Calculated properties

[DFT-r2SCAN] cubic ZnS, Zn-site La (remark: this charge state isn't settled): shortest La–S bond length, q = 0 = 2.72 Å, La off-site displacement, q = 0 = 0.14 Å
[DFT-HSE06] rutile GeO2, Ge-site Au, 0 charge state, S = 1/2, approximate C2h symmetry: spin population summed over all Au atoms = 0.44 electrons, spin population summed over all Ge atoms = 0.01 electrons, spin population summed over all O atoms = 0.55 electrons
[r2SCAN+rVV10] monoclinic (P21/c) Hf0.75Zr0.25O2 with Si on 3.12% of the cation sites, stress-free, one quasi-random Hf23Zr8SiO64 cell: CN_eff(Si) = 4.9, average first-shell bond length of Si = 1.790 Å, CN_eff(Hf) = 6.6, average first-shell bond length of Hf = 2.121 Å, CN_eff(Zr) = 6.7, average first-shell bond length of Zr = 2.132 Å
[r2SCAN+rVV10] hydroxylated β-Ga2O3(010), with 5.8 terminal OH and 5.8 bridging OH per nm², surface O atom (bonded to H and Ga, and to Zr of the adsorbate; 0.3 Å below the adsorbate-free surface's top heavy atom) beside the adsorbed product of the step O-H* + Zr(NMe2)4 → O-Zr(NMe2)3* + HNMe2, coverage 0.73 per nm² (remark: the product may have lower forms): O–H bond length = 0.96 Å, O–Ga bond length = 1.87 Å, interatomic distance of the O-Zr bond (substrate to adsorbate) = 2.17 Å
[binary-encounter-Bethe (BEB) theory on Hartree-Fock orbitals with an ωB97M-V threshold] gaseous MoH5, name: molybdenum pentahydride (remark: not checked against measurements): total electron-impact ionization cross section at 10 eV = 0.0651 Å², total electron-impact ionization cross section at 12 eV = 0.227 Å²
[harmonic transition-state theory on rev-vdW-DF2] elementary step Ru(cyclo[C(CHCH3)CHCHCHCHCH])(CH2CHCHCH2)(ads) → Ru(CH2CHCHCH2)(ads) + cyclo[C(CHCH3)CHCHCHCHCH](ads) on the Ru(0001) surface (remark: this method missed its lab check on barriers; an adsorbate's ring lies on the surface, and has nearly left its metal; the saddle has no imaginary mode on a rigid slab; the barrier may be too low, as DFT didn't follow the whole path): log₁₀ of the forward rate constant kf (s⁻¹) at 200 °C = 8.2, log₁₀ of the forward rate constant kf (s⁻¹) at 300 °C = 9.1, log₁₀ of the forward rate constant kf (s⁻¹) at 400 °C = 9.7
[harmonic transition-state theory on RPBE//rev-vdW-DF2] reaction Al(N(CH3)2)(MeCp)* → Al(N(CH3)2)* + (MeCp)* on Al-terminated D023-ZrAl3(110): log₁₀ of the forward rate constant kf (s⁻¹) at 200 °C = 6.9, log₁₀ of the forward rate constant kf (s⁻¹) at 300 °C = 7.9, log₁₀ of the forward rate constant kf (s⁻¹) at 400 °C = 8.6, log10(k_rev/s⁻¹) at 300 °C, per site at unit coverages = 10.1
[DFT-r2SCAN] a-InGaZnO (In:Ga:Zn = 2:3:1), Zn atom (bonded to 4 O; 3.44 Å from the defect) at an O vacancy holding two H (charge 0; as two H on metals; the missing O was bonded to 2 In and 1 Ga; nearest metals Ga at 1.8 Å, In at 2.1 Å, In at 2.5 Å, Ga at 3.0 Å and Zn at 3.0 Å) (remark: not checked against measurements; a learned potential made the glass; with the core hole its sign may differ): ΔEB(Zn 1s, initial state) with respect to the pristine-film Zn average = -0.42 eV, initial-state chemical shift of the Zn 1s XPS binding energy from the same atom's defect-free value = -0.03 eV
[LAK ΔSCF on r2SCAN geometries] amorphous indium gallium oxide with an atomic In:Ga ratio of 1:5, random atom, pristine structure (remark: not checked against measurements; a learned potential made the glass): mean Ga 2p binding energy of 16 sites minus that of all Ga atoms in the defect-free film = -0.02 eV, ΔBE(Ga 2p) relative to the Ga mean in the defect-free film (min of 16 sites) = -0.52 eV, Ga 2p core-level shift (CLS) from the mean Ga 2p BE of the defect-free film, maximum across 16 sites = 0.33 eV, 1σ of the Ga 2p CLS (N = 16 sites) = 0.22 eV, Ga 2p core-level shift (CLS) averaged over the 7 sites with 4 O as bonded neighbours and referenced to the mean Ga binding energy in the defect-free film = 0.04 eV, Ga 2p core-level shift (CLS) averaged over the 8 sites with 5 O as bonded neighbours and referenced to the mean Ga binding energy in the defect-free film = -0.13 eV
[RPBE] supported Mg_4 cluster on the θ-TaN(0001) surface with a complete NH layer in the next N positions, non-reacted adsorption configuration (remark: the same calculation in r2SCAN+rVV10 missed its lab check; rests on an intact structure that is metastable against reacting with the surface; an idealized termination): E(heaped or upright) − E(flat-lying) = -0.42 eV
[DFT (LDA)] GaS 4-layer slab, AbbA/BccB/CbbC/AccA stacking, stacking written from the bottom layer up, anion sites capitalized (remark: not checked against measurements; the LDA lacks long-range dispersion): layer-layer binding energy per vdW interface = 8.46 meV Å⁻²
[PBE0-D3(BJ)/SMD//B3LYP-D4] Si(GeH3)(OH)2–GeH3 + H2O (aqueous Si–Ge cleavage, SiGe cluster model), associative route in pure H₂O, 6 explicit waters in addition to the reactants (remark: this method missed its lab check): free energy of the pre-reaction complex with respect to the isolated reactants at 25 °C = 4.3 kJ/mol, ΔG of TS1 for Si-O bond formation at 25 °C with respect to the separate reactants = 59.4 kJ/mol, free-energy difference at 25 °C (first intermediate, an adduct, minus separated reactants) = 52.9 kJ/mol, Gibbs energy of the Si–Ge cleavage/H-transfer transition state TS2 at 25 °C relative to the reactants at infinite separation = 66.2 kJ/mol, relative free energy of the bond-cleaved second intermediate bearing a new group on its center (25 °C, sum of isolated reactants set to zero) = 39.7 kJ/mol, product-complex free energy at 25 °C, referenced to the free reactants = -74.6 kJ/mol
[DFT-PBEsol] Co (P63/mmc), randomly distributed B interstitials, defect-to-lattice-site ratio 6.2:100, initial spin moments aligned parallel (remark: many defects may have changed form on relaxing; not fully relaxed): crystal density = 9.18 g/cm^3, ΔV/V0 vs. the defect-free crystal with equal site count (uncertainty ≥ 0.5 percentage points) = 4.3 %
[DD-RSH-CAM] In3AlAs4 (P-43m), Nb on In's site, an ordered alloy (remark: spin-orbit coupling matters here, and is left out; less sure for a partly filled d or f shell): donor level (+/0) above Ev = 0.53 eV, donor ionization energy (+/0) = 0.63 eV
[DFT-PBEsol] In at the Σ5 (210)[001] symmetric tilt grain boundary in fcc Ir, one solute atom per 0.83 nm² (remark: the same calculation in r2SCAN missed its lab check): min E_seg vs. substitutional solute in bulk Ir (E_seg < 0: segregation favored) = -1.18 eV
[DFT-r2SCAN] amorphous gallium zinc oxide with an atomic Ga:Zn ratio of 2:1, Zn atom (bonded to 4 O; 3.50 Å from the defect) at interstitial H (charge -1; as a hydroxyl; nearest metals Ga at 2.5 Å, Zn at 2.6 Å, Ga at 2.7 Å, Zn at 2.7 Å and Zn at 2.9 Å) (remark: not checked against measurements; a learned potential made the glass; metals trap two of the electrons; includes a lasting rearrangement of the glass; without the cell's charged background, about 0.2 eV higher per unit of positive charge; with the core hole its sign may differ): ΔEB(Zn 1s, initial state) with respect to the pristine-film Zn average = -0.29 eV, initial-state chemical shift of the Zn 1s XPS binding energy from the same atom's defect-free value = -0.04 eV